DFT results

compound  symmetry  case  functional  remark  maximum zone-center phonon frequency (no LO-TO splitting) [cm^-1]
Sr4CdHgP2As2  Pm  -  DFT (PBEsol)  without LO-TO splitting  325
NaSr2InI2Br4  P1  at p = 2 GPa  r2SCAN+D3(BJ)  without LO-TO splitting  192
CoGe2  Cmce  -  PET-MAD-S 1.6 (machine-learned potential)  without LO-TO splitting  279
ordered AlAs0.25Sb0.75  Amm2  at p = 2 GPa  DFT (r2SCAN)  without LO-TO splitting  366
Sr2AgAuCu2Si4  C222  -  DFT (PBEsol)  without LO-TO splitting  378
Zr2NbTiSi4  Pm  -  DFT (PBEsol)  without LO-TO splitting  430
Mg4LaY  F-43m  -  PET-OMAD-S (machine-learned potential)  without LO-TO splitting  299
Cs2Na2OIBr  I4mm  -  MACE-MPA-0 (machine-learned potential)  without LO-TO splitting  284
CuIn4Sb4S  R3m  same cell size and shape as CdIn4Sb4S  DFT (PBEsol)  without LO-TO splitting  288
α-SnSe  Pnma  uniaxially strained by +0.8% along [100]  DFT-LDA  without LO-TO splitting  182
Al8N5P3  P3m1  -  PET-OMat-S (machine-learned potential)  without LO-TO splitting  774
Rb2Li2ZnCdSe4  C222  -  r2SCAN+D3(BJ)-ATM  without LO-TO splitting  378